{"formula": "cesium bisulfide", "sg": "I4/m, No. 87", "case": "S-site Cl, 1 in 8", "xc": "MACE-MPA-0 (machine-learned potential)", "substitution energy E_sub [eV]": -0.69}
{"formula": "CsKNa2Te2", "sg": "P4mm", "case": "As substituting for Te (site 2 of 2), 1 in 8", "xc": "PET-OMat-S (machine-learned potential)", "substitution energy E_sub [eV]": 2.47}
{"formula": "H4CdCN2OCl2", "sg": "P-1", "case": "Br substituting for Cl (2-fold site), 1 in 8", "xc": "r2SCAN+D3(BJ)", "substitution energy E_sub [eV]": 0.35}
{"formula": "PdHf6As2", "sg": "P31m, No. 157", "case": "Hf-site Ta (4-fold site), 1 in 18", "xc": "SOGGA", "substitution energy E_sub [eV]": 0.56}
{"formula": "Zn4Ni3", "sg": "P63/m, No. 176", "case": "Zn-site Au (next to 9 Ni and 3 Zn), 1 in 16", "xc": "WC", "remark": "doubtful: it includes the strain energy of another functional's geometry", "substitution energy E_sub [eV]": 0.61}
{"formula": "CuZn2GaTe4", "sg": "I-42m", "case": "Sb substituting for Te, 1 in 16", "xc": "PET-OMAD-S (machine-learned potential)", "substitution energy E_sub [eV]": 0.91}
{"formula": "L12 Cu3Au", "sg": "Pm-3m, No. 221", "case": "Au-site Zr, 1 in 8", "xc": "PET-OMat-S (machine-learned potential)", "substitution energy E_sub [eV]": 0.29}
{"formula": "Ba2NaO6I", "sg": "I4/mmm, No. 139", "case": "O-site S, 1 in 18", "xc": "SevenNet-l3i5+D3(BJ) (machine-learned potential)", "substitution energy E_sub [eV]": 2.67}
{"formula": "lithium nitrate", "sg": "C2/c, No. 15", "case": "O-site F, 1 in 18", "xc": "DFT (PBEsol)", "remark": "doubtful: it relaxed to a cell whose proportions differ from the given one's by over 8%", "substitution energy E_sub [eV]": 0.21}
{"formula": "A15 W3Si", "sg": "Pm-3n, No. 223", "case": "Si-site Zn, 1 in 8", "xc": "r2SCAN-L", "remark": "doubtful: it includes the strain energy of another functional's geometry", "substitution energy E_sub [eV]": 0.41}
{"formula": "Y8CTe3S3", "sg": "R-3m", "case": "P substituting for S, 1 in 6", "xc": "DFT (PBEsol)", "substitution energy E_sub [eV]": 0.79}
{"formula": "VWS3Se", "sg": "P3m1, No. 156", "case": "S-site I (site 1 of 6), 1 in 18", "xc": "PET-OMat-S (machine-learned potential)", "remark": "doubtful: it includes the strain energy of another functional's geometry", "substitution energy E_sub [eV]": 1.82}
{"formula": "Ga4NPAs2", "sg": "I-42m, No. 121", "case": "Ga-site Ge, 1 in 16", "xc": "PBEsol+D3", "remark": "doubtful: it includes the strain energy of another functional's geometry", "substitution energy E_sub [eV]": 0.96}
{"formula": "W3TaS4Se4", "sg": "Pm, No. 6", "case": "W-site Sb (site 3 of 3), 1 in 6", "xc": "r2SCAN+D3(BJ)", "substitution energy E_sub [eV]": 4.70}
{"formula": "cubic monocalcium silicate perovskite", "sg": "Pm-3m, No. 221", "case": "Ca-site Lu, 1 in 8", "xc": "DFT (PBEsol)", "substitution energy E_sub [eV]": 2.44}
{"formula": "GaIn6As7", "sg": "Cm, No. 8", "case": "As-site Te (site 3 of 7), 1 in 21", "xc": "MACE-MPA-0 (machine-learned potential)", "substitution energy E_sub [eV]": 0.12}
{"formula": "L12 Pd3Ti", "sg": "Pm-3m, No. 221", "case": "Ti-site Mn, 1 in 8", "xc": "r2SCAN meta-GGA", "substitution energy E_sub [eV]": 0.41}
{"formula": "MnCoO3", "sg": "R-3, No. 148", "case": "Mn-site vanadium, 1 in 8", "xc": "HSE06 hybrid DFT", "remark": "doubtful: it includes the strain energy of another functional's geometry", "substitution energy E_sub [eV]": -2.40}
{"formula": "B11 AgTi", "sg": "P4/nmm, No. 129", "case": "Ti-site In, 1 in 16", "xc": "DFT (PBEsol)", "substitution energy E_sub [eV]": 0.19}
{"formula": "Y4C5", "sg": "Pbam, No. 55", "case": "C-site Ge (site 3 of 3), 1 in 20", "xc": "SOGGA", "remark": "doubtful: it includes the strain energy of another functional's geometry", "substitution energy E_sub [eV]": 1.89}
{"formula": "ZnCu2GeTe4", "sg": "I-4, No. 82", "case": "Zn-site Ni, 1 in 4", "xc": "r2SCAN meta-GGA", "substitution energy E_sub [eV]": 0.93}
{"formula": "chalcopyrite zinc tin diarsenide", "case": "Sn-site Mo, 1 in 8", "xc": "SevenNet-l3i5 (machine-learned potential)", "substitution energy E_sub [eV]": 1.12}
{"formula": "L21 AlCu2Ti", "case": "Cu-site W, 1 in 16", "xc": "HSE06 hybrid DFT", "substitution energy E_sub [eV]": 0.92}
{"formula": "AlGaIn4N6", "sg": "R3, No. 146", "case": "In-site Pb (site 2 of 2), 1 in 8", "xc": "HSE06 hybrid DFT", "remark": "doubtful: it includes the strain energy of another functional's geometry", "substitution energy E_sub [eV]": 2.22}